amorphous phase of HfO2, reaction Hf-O + HBr → Hf-Br + H-O of one molecule with one Hf-O bond, at one 2.17 Å bond picked for a low transition state, with the attacked Hf bonded to 7 O, and the leaving O to 4 Hf at angles of 101°, 106° and 130° to the bond, in the product
functional: r2SCAN+rVV10
remark: a learned potential made the glass; other bonds change too; the molecule splits at another bond first; the attacked bond doesn't fully break
leaving-group distance d(Hf–O_lg) at the attacked Hf: 2.10 Å
distance between the attacked Hf and the Br of the molecule: 2.88 Å
distance between the Br of the molecule and the transferred H: 2.54 Å
O···H distance (leaving atom to transferred atom): 1.00 Å

amorphous phase of HfAl2O5, reaction Hf-O + HF → Hf-F + H-O of one molecule with one Hf-O bond, at one 2.12 Å bond picked as typical, with the attacked Hf bonded to 8 O, and the leaving O to 3 Hf at angles of 90° and 95° to the bond, in the product
functional: r2SCAN+rVV10
remark: a learned potential made the glass; other bonds change too; the molecule falls apart with no barrier
leaving-group distance d(Hf–O_lg) at the attacked Hf: 3.11 Å
distance between the attacked Hf and the F of the molecule: 2.05 Å
distance between the F of the molecule and the transferred H: 3.20 Å
O···H distance (leaving atom to transferred atom): 0.98 Å